DFT results

2H-AlN, substitutional Y impurity at the Al site next to a N vacancy, charge -2, spin 1/2, about Cs symmetry, nucleus: N with 4 Al at 1.86 to 1.99 Å, 3.53 Å from the atom with the most spin, mean of 2 alike by PBEsol on HSE06 geometries => ¹⁴N isotropic hyperfine coupling constant 31.3 MHz, ¹⁴N anisotropic hyperfine constant b (A∥ = a + 2b) 2.38 MHz, integrated spin magnetization in the atom's Voronoi volume 0.064 electrons
h-BN (P6₃/mmc, hexagonal), substitutional Mg impurity at the B site next to interstitial H, at the measured lattice, charge +1, spin 1/2, about C1 symmetry, nucleus: N with 2 B at 1.41 to 1.42 Å and 1 Mg at 1.96 Å, 2.69 Å from the atom with the most spin by HSE06 => ¹⁴N isotropic hyperfine coupling constant 28.9 MHz, ¹⁴N anisotropic hyperfine constant b (A∥ = a + 2b) 11.6 MHz, ¹⁴N nuclear quadrupole coupling constant -1.16 MHz, EFG asymmetry parameter η 0.73, integrated spin magnetization in the atom's Voronoi volume 0.215 electrons, s-projected spin magnetization within the atom's PAW sphere 0.013 electrons
wurtzite GaN, substitutional Pb impurity at the Ga site, charge 0, spin 1/2, about C3v symmetry, nucleus: N with 3 Ga at 1.92 to 1.93 Å and 1 Pb at 2.23 Å, 3.66 Å from the atom with the most spin, mean of 3 alike by HSE06 => ¹⁴N isotropic hyperfine coupling constant 52.7 MHz, ¹⁴N anisotropic hyperfine constant b (A∥ = a + 2b) 8.82 MHz, ¹⁴N nuclear quadrupole coupling constant 0.07 MHz, integrated spin magnetization in the atom's Voronoi volume 0.170 electrons, s-projected spin magnetization within the atom's PAW sphere 0.019 electrons, PAW-sphere p spin population of the atom 0.118 electrons
β-Si₃N₄, substitutional Pd impurity at the Si site, charge 0, spin 1, about C1 symmetry, nucleus: N with 2 Si at 1.69 Å and 1 Pd at 1.95 Å, 1.95 Å from the atom with the most spin by r2SCAN on HSE06 geometries (remark: the ground state is unsure; in a test radical the isotropic part was over 25% off the all-electron value) => ¹⁴N isotropic hyperfine coupling constant 7.35 MHz, ¹⁴N anisotropic hyperfine constant b (A∥ = a + 2b) 5.08 MHz